Simulation summary

CsAuZnTeSe (C2/m)
functional: PBEsol
harmonic average of the effective mass of holes over crystal directions: 0.668 m₀
GH: 8.05 GPa
E_Hill: 21.34 GPa
highest zone-center phonon frequency of the computed cell: 225.9 cm⁻¹
mixing energy relative to CsAuZnSe2 and CsAuZnTe2 in the Cmme structure: 4.946 meV/atom
Poisson's ratio (Voigt–Reuss–Hill average): 0.325